First-principles data

Within r2SCAN, intermetallic ErGa3 (Pm-3m, No. 221) is found to have a superconducting temperature at other mu star without 4f moments (0.10) of 4.4 K and a superconducting temperature at other mu star without 4f moments (0.16) of 2.2 K.
Within r2SCAN, PrSn2 (Cmmm) is found to have a superconducting temperature at other mu star without 4f moments (0.10) of 0.88 K and a superconducting temperature at other mu star without 4f moments (0.16) of 0.21 K.
DyAl2 (dysprosium dialuminide) (Fd-3m, No. 227) was studied in r2SCAN, where its superconducting temperature at other mu star without 4f moments (0.10) equals 2.3 K and its superconducting temperature at other mu star without 4f moments (0.16) equals 0.66 K.
Within r2SCAN, the praseodymium nickel germanide PrNiGe3 (Cmmm, No. 65) is found to have a superconducting temperature at other mu star without 4f moments (0.10) of 0.86 K and a superconducting temperature at other mu star without 4f moments (0.16) of 0.16 K.
Within r2SCAN, DyNi2B2C (dysprosium nickel borocarbide) (I4/mmm, No. 139) is found to have a superconducting temperature at other mu star without 4f moments (0.10) of 9.2 K and a superconducting temperature at other mu star without 4f moments (0.16) of 4.8 K.
Within r2SCAN, cubic thulium dihydride is found to have a superconducting temperature at other mu star without 4f moments (0.10) of 0.17 K and a superconducting temperature at other mu star without 4f moments (0.16) of 0.00 K.
Within r2SCAN, intermetallic PrRhIn (P-62m, No. 189) is found to have a superconducting temperature at other mu star without 4f moments (0.10) of 3.0 K and a superconducting temperature at other mu star without 4f moments (0.16) of 1.4 K.
intermetallic NdAuIn (P-62m, No. 189) was studied in r2SCAN, where its superconducting temperature at other mu star without 4f moments (0.10) equals 0.00 K and its superconducting temperature at other mu star without 4f moments (0.16) equals 0.00 K.
Within r2SCAN, intermetallic ErPtSn (P-62m, No. 189) is found to have a superconducting temperature at other mu star without 4f moments (0.10) of 0.00 K and a superconducting temperature at other mu star without 4f moments (0.16) of 0.00 K.
intermetallic Nd2Zn17 (R-3m, No. 166) was studied in r2SCAN, where its superconducting temperature at other mu star without 4f moments (0.10) equals 0.00 K and its superconducting temperature at other mu star without 4f moments (0.16) equals 0.00 K.
Within r2SCAN, the thulium platinum silicide TmPt2Si (Pnma, No. 62) is found to have a superconducting temperature at other mu star without 4f moments (0.10) of 0.60 K and a superconducting temperature at other mu star without 4f moments (0.16) of 0.11 K.